amorphous In-Ga-Zn oxide (In:Ga:Zn = 5:1:3), In atom (bonded to 5 O and 1 H; to 6 O without the defect; 1.97 Å from the defect) at interstitial H (charge -1; as H on metal; nearest metals Zn at 1.7 Å, In at 2.0 Å, In at 3.0 Å, Zn at 3.1 Å and In at 3.5 Å)
functional: LAK on r2SCAN geometries
remark: such values missed their lab check, which had only other elements; a learned potential made the glass; usually not the lowest form at this charge
¹¹⁵In C_Q: -221 MHz

clean (111) surface of copper, tetrakis(dimethylamido)zirconium adsorbed on a full inhibitor layer of acetylacetone (enol) (bound by Hacac → C5H7O2* + ½ H2; 2.7 per nm²), supercell area 1.48 nm², p_gas = 10 Pa
functional: transition-state theory on r2SCAN+rVV10
remark: not checked against measurements; with estimated vibrations
log10(equilibrium coverage) of the molecularly adsorbed species at 250 °C, as a fraction of sites and with reactions neglected: -9.1

amorphous InGaZnO4 with a low mass density of 4.75 g cm⁻³, O atom (bonded to 2 In and 1 Ga; 3.49 Å from the defect) at an O vacancy holding one H (charge -1; as H on metal; the missing O was bonded to 3 In; nearest metals In at 1.6 Å, In at 1.9 Å, In at 2.1 Å, Zn at 3.0 Å and Zn at 3.3 Å)
functional: HSE06 on r2SCAN geometries
remark: such values missed their lab check; a learned potential made the glass; it may ionize in a larger cell; metals trap two of the electrons, and in HSE06 such forms are almost never as stable as charge +1
¹⁷O NMR quadrupolar coupling parameter C_Q: 3.56 MHz

HfCl4 adsorbed on zinc-blende ZnS(110), with one H2S for each top Zn, a third of them split into SH and H, coverage 0.82 per nm², reacted: HfSH2Cl4 (with H2S from the surface, on S and Zn)
functional: RPBE-D3//r2SCAN+rVV10
remark: not checked against measurements; other products may be lower
reactive adsorption energy relative to the gas-phase molecule (negative = exothermic): -0.87 eV

BuPO3H2 adsorbed on bare β-Mo2N(001), not dissociated, surface concentration 0.69E14 cm-2
functional: r2SCAN+rVV10
remark: partly dissociated, with a bond stretched by over 18%; the surface is metastable, as it has a lower form; at best metastable, as a reacted form is lower in r2SCAN+rVV10
adsorbate charge state from Bader charge analysis (net charge, electron gain negative): -1.17 e
adsorption-induced work function change: -0.14 eV

gas-phase dissociation Ge(vinyl)2 → Ge(vinyl) + C2H3
functional: PBE0-D3(BJ)//ωB97X-D3(BJ)
remark: not checked against measurements
bond dissociation energy (BDE) at 0 K: 3.15 eV

layer of adsorbed NO on Si-terminated TiSi(210) (lattice parameters b < c < a), supercell area of 0.97 nm²
functional: rev-vdW-DF2
remark: the surface itself rearranges; a forced packing, past saturation
φ (coverage 13.3 nm⁻²): 5.75 eV
mean Bader charge per adsorbate at 13.3 per nm²: -1.03 e

diamond-cubic Ge, F–vacancy complex (F_i–V_Ge), M_tot = 0 μ_B at q = +1, M_tot = 1 μ_B at q = 0
functional: DD-r2SCAN + one-dimensional multiphonon theory with HSE06 coupling
remark: the carrier changes its orbital on the way; such values missed their lab check badly, and real capture can be far faster
direct multiphonon hole capture cross-section at room temperature, charge state 0: 4.4e-15 cm²

gas-phase reaction H2O + SiH(OSiH3)3 → H2 + Si(OH)(OSiH3)3, second reactant: a molecular model of a hydride; surface modeled: silica
functional: ωB97M-V//ωB97X-D3(BJ)
Eckart tunnelling factor κ at 100 °C for the highest TS: 3.1
Eckart tunnelling factor κ at 200 °C for the highest TS: 1.9
Eckart tunnelling factor κ at 300 °C for the highest TS: 1.5
Eckart tunnelling factor κ at 400 °C for the highest TS: 1.4

gaseous Si(O)H, name: hydridooxosilicon
functional: B2GP-PLYP-D3(BJ)//ωB97X-D3(BJ)
remark: not checked against measurements
vertical ionization energy: 9.68 eV
adiabatic ionization energy (AIE) including structural rearrangement of the cation: 6.31 eV
vertical electron affinity EA_v: 1.64 eV
EA_ad: 1.89 eV
anion VDE: 2.06 eV

beta-N4Si3, vacancy–Mg complex (V_N–Mg_Si), charge -2, spin 1/2, on the N site with 3 Si at a mean 1.73 Å, about Cs symmetry, nucleus: N with 3 Si at 1.72 to 1.78 Å, 1.78 Å from the atom with the most spin, mean of 2 alike
functional: HSE06
atomic p spin population ρ_p (PAW sphere): 0.024 electrons

unsupported (100) nanosheet comprising 10 cationic layers of t-Hf0.5Zr0.5O2 (P42/nmc), Miller indices referred to a 3.6 × 3.6 × 5.2 Å cell, alternating Hf and Zr planes, clean surface
functional: r2SCAN+rVV10
remark: not checked against measurements; it may have no barrier to the lower form; only metastable; the k-mesh can miss a band edge
average bulk-based EA of the two surfaces: 2.29 eV

the aqueous reaction H2O + SiH(OH)2(OSiH3) → SiH3(OH) + SiH(OH)3, undissociated molecules at 1 mol/L in pure water, no explicit solvent
functional: PBE0-D3(BJ)/SMD//B3LYP-D4
remark: checked against only a few measurements
change in Gibbs energy on reaction at 25 °C: 4.6 kJ mol⁻¹

regular O site near the interface between amorphous InGaZnO4 and amorphous Al2O3 on top of it, 3.2 Å into the amorphous Al2O3 from interface 1, total charge +1, reaction: O-H → H on another O, sought towards the channel's middle
functional: HISS + transition-state theory with a kT/h prefactor
remark: one path at one site in one model; the products have a lower arrangement; not checked against measurements
log10(k_reverse [s⁻¹]) at 125 °C, incl. ZPE: 5.4
log10(k_reverse [s⁻¹]) at 400 °C, incl. ZPE: 8.7

an antiparallel bilayer of SnSe2 on HfSe2 in AbC BaC stacking, sites lettered from the bottom, anions in capitals, strained to a common lattice
functional: rev-vdW-DF2
remark: not checked against measurements; sensitive to the choice of valence shells
E − E(AbC AcB): 11.26 meV per unit cell
vdW gap d_vdW (atomic plane to atomic plane): 3.118 angstrom

one Cr atom on suspended graphene with a C mono-vacancy under 2% tensile biaxial strain, as adsorbed, periodic sheet model with 71 atoms
functional: r2SCAN+rVV10
work function on the adatom side of the sheet: 4.00 eV

gaseous RuO2H, name: hydridodioxoruthenium
functional: ωB97M-V//ωB97X-D3(BJ)
proportion of Ru 4d character in the vertically ionised molecular orbital: 48 %
proportion of O 2p character in the vertically ionised molecular orbital: 24 %
proportion of Ru 5s character in the vertically ionised molecular orbital: 15 %
proportion of H 1s character in the vertically ionised molecular orbital: 9 %
root-mean-square (RMS) radius of the orbital from which the electron is removed in vertical ionization: 1.4 angstrom

the reaction AlF2* → AlF* + F* on Ru(0001)
functional: r2SCAN+rVV10//rev-vdW-DF2
remark: this method puts whole depositions too far uphill
ΔE_r (each adsorbed species calculated separately): 0.77 eV

adsorbate-free In2O3(111) (bixbyite), reaction In* + 3 HCl(g) + PMe3(g) → In vacancy holding 3 H + InCl3(PMe3)(g) at a top In atom (originally bonded to 5 O), 1.78 nm² supercell
functional: rev-vdW-DF2//r2SCAN+rVV10
remark: not checked against measurements; the last uptake includes an O atom's return to its site
ΔE_rxn per atom removed (overall reaction): -2.68 eV

wurtzite Zn0.67Mg0.33O with Na on 4.17% of the cation sites and compensating vacancies on 2.08% of the O sites, stress-free, one quasi-random Zn30Mg16Na2O47 cell, uniform polarization reversal through the layered hexagonal structure
functional: r2SCAN
remark: not checked against measurements
switching barrier E_b: 48.1 meV per formula unit
energy difference between the reversed and initial states at fixed dopant positions: 4.5 meV per formula unit
spontaneous polarization P_s (half the switched charge along c): 77.0 μC cm⁻²

Ca (Im-3m)
functional: PBEsol
remark: not checked against measurements; the lattice has imaginary phonons at 295 K in one or more functionals
ballistic conductance per unit area across the (001) plane: 0.505 ×10¹⁵ S/m²
ballistic conductance per unit area across the (110) plane: 0.480 ×10¹⁵ S/m²
ballistic conductance per unit area across the (111) plane: 0.457 ×10¹⁵ S/m²
average Sharvin conductance per unit area over all plane orientations: 0.488 ×10¹⁵ S/m²

pristine α-Al2O3(0001), reaction Al* + SiF4(g) → [1 Si in Al's place, with 1 F adsorbed]* + AlF3(g) at a top Al atom (originally bonded to 3 O), 1.37 nm² supercell
functional: r2SCAN+rVV10
remark: not checked against measurements
ΔE_rxn of the conversion: -0.75 eV

Ge(SiH3)2F-H + HO2⁻ reaction (Ge-H oxidation in water, cluster model of SiGe), 3 additional explicit water molecules, 1 M etchant, stepwise oxidation
functional: ωB97M-V/SMD//B3LYP-D4
remark: this method missed its lab check; the change with temperature is unreliable; probably too high, as this functional overestimates saddles with a long O-O bond; ωB97M-V's barriers for Ge and SiGe are far above those from measured etch rates
Gibbs free energy barrier at 80 °C (largest rise from the reactants or any preceding minimum): 117.8 kJ mol⁻¹
log10 of the pseudo-first-order Eyring rate constant per bond in s⁻¹ at 80 °C and 1 mol/L etchant: -4.6

amorphous In-Ga-Zn oxide (In:Ga:Zn = 1:1:4), Ga atom (with a share of the trapped electrons; neighbours O at 1.84, 1.96 and 2.08 Å; nearest metal Zn at 2.41 Å; 2.56 Å from the defect) at interstitial H (charge -1; as a hydroxyl; nearest metals Zn at 2.2 Å, Zn at 2.4 Å, Zn at 2.4 Å, Ga at 2.6 Å and In at 2.9 Å)
functional: LAK on r2SCAN geometries
remark: such values missed their lab check; a learned potential made the glass; it may ionize in a larger cell; metals trap two of the electrons, and in HSE06 such forms are almost never as stable as charge +1
⁷¹Ga quadrupolar coupling constant C_Q: -37.0 MHz
EFG tensor asymmetry: 0.53

wurtzite-structure GaN containing 16.7 at.% zinc and 16.7 at.% zirconium relative to total cations, cell and ions relaxed to zero stress, single Ga32Zn8Zr8N48 SQS cell
functional: r2SCAN+rVV10
remark: not checked against measurements
ε_⊥^S (static, E ⊥ c): 11.31
low-frequency dielectric constant for E ∥ c, clamped cell: 14.94

borophosphosilicate glass with three B and two P to 14 Si (modelled as Si28B6P4O75), reaction B-O + HF → B-F + H-O of one molecule with one B-O bond, at one 1.37 Å bond picked for a low transition state, with the attacked B bonded to 3 O, and the leaving O to 1 B and 1 Si at an angle of 127° to the bond
functional: r2SCAN+rVV10
remark: the glass is a bond-switching model
zero-point energy correction to the pre-reaction complex energy (relative to the free gas and the empty glass): 0.07 eV
zero-point energy correction to the transition-state energy relative to the free gas and the empty glass: -0.02 eV
zero-point energy correction to the reaction energy (relative to the free gas and the empty glass): 0.10 eV

beta-Ga2O3 (C2/m, No. 12), Mg_i diffusion, path: the lowest for long-range travel along one line, charge +2
functional: PBEsol
remark: a rival form or path lies close; not checked against measurements
migration volume ΔV_m = ∂E_m/∂P: -2.4 Å³
rate of change of the diffusion barrier with equibiaxial tensile strain in the (001) plane: -9 meV/%
strain sensitivity of the diffusion (migration) barrier, ∂E_m/∂ε, uniaxial stress along [100], tension positive: -8 meV/%

180° domain wall on (100) in ferroelectric orthorhombic Pca2_1 HfO2 with H substituted for O at the wall, with the tetragonal pattern reversed and the polar layers in register, charge +1, defect at (0.25, 0.75, 0.25) of the non-polar parent's cell, 3-fold O site, one defect per 51 Å² of wall
functional: r2SCAN on r2SCAN+rVV10 geometries
remark: not checked against measurements; the wall slides freely from some places; uncorrected for its images' field, which can attract the wall
defect binding energy at the domain wall, where positive values favor binding: 0.431 eV

non-polar orthorhombic (Pbcn) Hf0.5Zr0.5O2 with Al on 3.12% of the cation sites and Ta on 3.12% of the cation sites, stress-free, one quasi-random Hf15Zr15AlTaO64 cell
functional: PBEsol
remark: not checked against measurements
ΔE relative to the polar Pca2_1 phase: 60.9 meV per formula unit

NV2 (P-31m, No. 162), N-site Al, lowest-energy inequivalent site
functional: PBEsol on r2SCAN geometries
remark: not checked against measurements
solution energy of Al relative to bulk Al and N2: 7.51 eV

amorphous In-Ga-Zn oxide (In:Ga:Zn = 1:1:2), O atom (bonded to 1 In, 1 Ga and 2 Zn; 3.04 Å from the defect) at an O vacancy (charge +2; the missing O was bonded to 1 In and 2 Ga; nearest metals In at 2.2 Å, Ga at 3.0 Å, Ga at 3.0 Å, Zn at 3.1 Å and Ga at 3.4 Å)
functional: HSE06 on r2SCAN geometries
remark: such values missed their lab check; a learned potential made the glass
¹⁷O NMR quadrupolar coupling parameter C_Q: 3.62 MHz

amorphous In-Ga-Zn-O (In:Ga:Zn = 1:2:1), Zn atom (bonded to 4 O; 2.60 Å from the defect) at interstitial H (charge -1; as H on metal; nearest metals Zn at 1.7 Å, Ga at 1.9 Å, Zn at 2.6 Å, Ga at 2.9 Å and In at 3.0 Å)
functional: r2SCAN
remark: not checked against measurements; a learned potential made the glass; usually not the lowest form at this charge; includes a lasting rearrangement of the glass; without the cell's charged background, about 0.2 eV higher per unit of positive charge; with the core hole its sign may differ
initial-state Zn 1s core-level shift (CLS) from the mean Zn binding energy in the defect-free film: -0.12 eV
initial-state ΔBE(Zn 1s) vs. the same atom without the defect: 0.12 eV